Simulation summary

formula  symmetry  functional  remark  magnetic moment [μB per atom]
tetragonal In2SrBaO5  P4/mmm, #123  r2SCAN  -  0.00
tetragonal ZrCs2TeI4  P4mm, #99  r2SCAN  -  0.00
cubic TlHg2Sr  Fm-3m, #225  PBEsol  -  0.00
trigonal Li2PtF6 (lithium hexafluoroplatinate(IV))  P-31m, #162  r2SCAN  -  0.00
K2Te3  Pnma  r2SCAN+rVV10  -  0.00
rhodium(III) oxide(II)  -  r2SCAN  -  0.00
orthorhombic CdNb2Ti  Cmm2, #35  r2SCAN+rVV10  the magnetic order is undecided  0.00
triclinic ZnMgB2O5  P-1, #2  r2SCAN  -  0.00
rhombohedral La2SeI  R-3m, #166  r2SCAN+rVV10  -  0.00
monoclinic KAsH2  Cm, #8  r2SCAN+rVV10  -  0.00
tetragonal Al2V3  I4/mmm, #139  r2SCAN  -  0.00
rhombohedral CaTiO3 (calcium titanate)  R-3, #148  HSE06  -  0.00
tetragonal UBaNa2OS4  P4/m, #83  r2SCAN  -  0.00
monoclinic MoMgCa2O6  P2_1/c, #14  r2SCAN+U  -  0.00
rhombohedral Hg2Zn2S3O12  R-3c, #167  r2SCAN+rVV10  -  0.00
orthorhombic HgSrNa2Sb2  Pmn2_1, #31  r2SCAN+rVV10  -  0.00